Crystal & Space group & System & Method & Remark & Result \\
\hline
Ba3ClF5 & R3m & - & DFT-r2SCAN & - & total magnetic moment per atom 0.00 μ_B/atom \\
carbon-doped GaAs with a dopant concentration of 10^19.21 cm⁻³, annealed at 550 °C after growth at 950 °C, an anion share of 0.45 and a hydrogen pressure of 10^−1 bar & - & - & r2SCAN & - & log10 of the p-type carrier density in 1/cm³ 19.18; acceptor ionisation energy 0.0202 eV; decimal logarithm of the compensation charge density in cm⁻³ 17.54; dopant supersaturation 1.32 eV \\
HfGe2N4 & P-3m1 & - & r2SCAN+rVV10 & - & computed bandgap energy 1.71 eV \\
Re3As7 & Im-3m & compare: mixture & RPBE against the same mixture & - & RPBE energy relative to the mixture of competing phases 1 meV/atom \\
Pd4PtSnP & P4/mmm & - & DFT-r2SCAN & - & density 11.66 g/cm3; energy relative to competing phases -3 meV/atom; energy of cohesion 4.64 eV/atom; DOS at E_F 0.43 per eV per atom \\
CuAl4Sb3Te2 & C2 & interstitial H & DFT-PBE & - & binding energy of a single interstitial H atom -0.85 eV; effective volume of one added hydrogen atom -2.2 Å³; change in total magnetic moment of the cell on adding one H atom 0.00 Bohr magnetons \\
KSiHS & Pnma & (101) surface & r2SCAN+rVV10 & - & specific surface energy 0.32 J m-2 \\
SmRh2B2C & P4/mmm & - & DFT-r2SCAN & 4f levels left out & computed bandgap energy 0.00 eV \\